Calculated properties

Calculations on the (100) surface of La3B4 (Immm) (7.9 Å film) with DFT (PBEsol) yield a work function of 2.67 eV.
Calculations on the (10-10) surface of ThPtAl (P-62m) (12.5 Å film) with r2SCAN+SOC yield a work function of 2.97 eV.
Calculations on tetragonal Y2Zn2Al (100) (#127) (13.8 Å film) with r2SCAN+rVV10 yield a work function of 2.98 eV.
With DFT (r2SCAN), we obtain for the (11-20) surface of Sc2GeN (P63/mmc) (8.0 Å film) a work function of 2.96 eV.
With DFT (PBEsol), we obtain for a (010) slab of monoclinic copper metagermanate (CuGeO3) (#14) (10.1 Å film) (remark: doubtful) a work function of 6.37 eV.
Calculations on the (11-20) surface of LuPtP (P-6m2) (4.1 Å film) with DFT (r2SCAN) yield a work function of 4.11 eV.
With DFT (r2SCAN), we obtain for monoclinic Nb2VC2 (001) (#12) (11.0 Å film) a work function of 3.21 eV.
With DFT (PBEsol), we obtain for the (11-20) surface of BaIr (P63/mmc) (5.3 Å film) (remark: doubtful) a work function of 1.74 eV.
Calculations on tetragonal ScPd7Ga2 (100) (#139) (8.0 Å film) with r2SCAN+SOC yield a work function of 4.44 eV.
Calculations on hexagonal Ti3Mo3Ge2Si (10-10) (#189) (12.0 Å film) with hybrid DFT (HSE06) yield a work function of 4.23 eV.
Calculations on tetragonal YRh2B2C (100) (#139) (5.6 Å film) with hybrid DFT (HSE06) yield a work function of 4.23 eV.
Calculations on orthorhombic MgZr3 (100) (#59) (10.3 Å film) with DFT (PBEsol) yield a work function of 4.15 eV.
With DFT (r2SCAN), we obtain for tetragonal Cu2P (101) (#129) (12.2 Å film) a work function of 4.56 eV.
With DFT (r2SCAN), we obtain for tetragonal Fe8Ni (110) (#139) (11.9 Å film) a work function of 4.90 eV.
With TM, we obtain for cubic ZrCd3 (111) (#221) (7.5 Å film) a work function of 3.83 eV.
Calculations on a sheet of PtNb2S4Se2 (C2/m) (1 layer) with DFT (LDA) yield a work function of 5.51 eV.
With DFT (r2SCAN), we obtain for tetragonal Ag2In2Sn (101) (#127) (7.6 Å film) a work function of 4.10 eV.
Calculations on orthorhombic Hf2IrSi2 (100) (#71) (7.5 Å film) with DFT (LDA) yield a work function of 4.29 eV.
Calculations on a (010) slab of VNi2Ge (about 8 Å thick (on the ordered crystal's own axes), with Co for the outermost Ni) with hybrid DFT (HSE06) yield a work function of 4.61 eV.
With DFT (PBEsol), we obtain for the (001) surface of Ni4AgS8 (F-43m) (14.4 Å film) a work function of 5.54 eV.
Calculations on the (010) surface of Nb3Ru (Immm) (9.0 Å film) with optB88-vdW yield a work function of 4.68 eV.
Calculations on monoclinic Au3Cu7 (100) (#12) (6.6 Å film) with DFT (PBEsol) yield a work function of 4.75 eV.
With DFT (PBEsol), we obtain for rhombohedral RbCrF6 (11-20) (#148) (11.3 Å film) a work function of 7.25 eV.
Calculations on the (100) surface of BaZn2AsSb (P4/nmm) (9.7 Å film) with hybrid DFT (HSE06) (remark: doubtful) yield a work function of 3.37 eV.